DFT results

tetragonal Ba₃CdZnSc₂As₂O₅ (space group #119) was studied in r2SCAN meta-GGA, where its crystallographic density D_x equals 5.89 g/cm3, its formation energy with respect to competing phases equals 9 meV atom⁻¹ and its crystal binding energy relative to isolated atoms equals 5.14 eV per atom.